gas-phase reaction GeFCl3 → GeCl3 + F | ωB97M(2)//PBE0-D3(BJ) | bond dissociation enthalpy at 298 K: 503.2 kJ/mol
amorphous Si3N4 with surface concentrations [F] = 4.3 nm⁻² and [NH] = 4.3 nm⁻², etch step (*N)SiF3 + HF(g) → *NH + SiF4(g) (HF breaking the last Si-N back bond; once the site has reacted with 2 HF), four-coordinate Si site, Si-F = 1.57/1.58/1.58 Å and Si-N = 1.67 Å in the initial state, 1.67 Å bond dissociates, 1.16 nm² periodic cell | r²SCAN+rVV10 (remark: one patch of a glass that a learned potential made; one site of one small amorphous model; the surface is metastable, as it has a lower form) | highest occupied level of the slab (before the step, relative to vacuum): -6.19 eV | lowest unoccupied level of the slab (before the step, relative to vacuum): -1.97 eV